{"compound": "RhOsSc₂", "space_group": "Fm-3m, no. 225", "system": "(1 1 1) slab", "method": "r2SCAN", "surface energy [J/m2]": 2.14}
{"compound": "MnSi2", "space_group": "P4/mmm", "method": "r2SCAN", "largest atomic moment [μB]": 0.78, "magnetisation [T]": 0.00, "size of the spin polarisation at Fermi level [%]": 0.00, "lead of parallel spins over the best other order [meV per magnetic atom]": -13}
{"compound": "Sr2Mg2P3", "space_group": "C2/m", "system": "elements: metals", "method": "r2SCAN", "energy of the cheapest swap of two unlike atoms [eV]": 2.52}
{"compound": "InMo₂₄Si₇", "space_group": "Im-3, no. 204", "method": "r2SCAN", "formation energy [eV/atom]": -0.27}